Computed values

Q: What does DFT (PBEsol) give for interstitial Na in wurtzite GaN [P63mc] (charge +1)?
A: The radial distance R of the 3 nearest N atoms from Na is 2.12 Å, the radial force constant kr between Na and each of its 3 nearest N neighbours is 5.9 eV/Å², the radial distance R of the 3 nearest Ga atoms from Na is 2.27 Å, the radial force constant kr between Na and each of its 3 nearest Ga neighbours is 7.6 eV/Å², the interatomic distance r between Na and its 4th–6th closest N atoms is 2.41 Å and the bond-stretching force constant k between Na and its 4th through 6th closest N atoms is 0.9 eV/Å².